Simulation summary

[HISS] Ga_i near the amorphous SiO2/amorphous InGaZnO4 interface, model 2, interface 2, 0.9 Å into a-InGaZnO4, charge +3: bonded to 5 O, charge +1: bonded to 3 O + 1 Si (remark: one site in one model; the glass itself may hold the carrier; includes a wider rearrangement of the stack; not converged with the cell's size; an unsure charge correction; the same calculation in HSE06 missed its lab check): +3/+1 CTL referenced to the VBM of amorphous InGaZnO4 = 3.45 eV